Calculated properties

We ran PBEsol on the (111) surface of Nb (space group Im-3m) (8.5 Å film) and found that its average nearest-neighbor distance ⟨dNN⟩ is 2.673 angstrom, its distance between the top and bottom atomic planes of the slab is 6.908 angstrom and its separation of the closest pair of atoms is 2.573 angstrom.
When the B1 GaN(001) surface (12.8 Å slab) is calculated with WC (remark: doubtful: the gap is so narrow that the bands may be crossed or inverted), the calculated bandgap energy is 0.10 eV. As measured, bulk GaN (phase not stated) has a band gap of 3.5 eV (direct, at low temperature).
We ran r²SCAN+rVV10 on the Pb_Pd× defect in Pb2Pd3As (space group R-3m) (calculated in a cell of 24 atoms) and found that its density of states within about 0.4 eV of the Fermi energy is 0.358 states/eV per atom.
When K2RbBi (space group Fm-3m) is calculated with r²SCAN+D3(BJ) (remark: doubtful: it includes the strain energy of another functional's geometry), the E_mix (ref. Rb3Bi and K3Bi, both Fm-3m) is -24.62 meV per atom.
When the FeB-type TiB(001) surface (4.5 Å slab) is calculated with LDA, the density of states within about 0.2 eV of the Fermi energy is 1.020 states/eV per atom.
We ran PBEsol on ordered Cd0.25Hg0.25Zn0.5Se0.75S0.25 (space group Pm) and found that its average distance from S to its 4 nearest neighbors is 2.439 angstrom and its average distance from Se to its 4 nearest neighbors is 2.546 angstrom.
When a two-dimensional crystal of AuI (space group P4_2/ncm) (thickness of 2 layers) is calculated with LDA, the VBM depth below vacuum is 4.95 eV.
We ran SevenNet-l3i5 (machine-learned potential) on PbZnPF (space group P4/nmm) and found that its frequency of the lowest Γ-point optical mode (negative values denote imaginary frequencies) is 19.79 1/cm.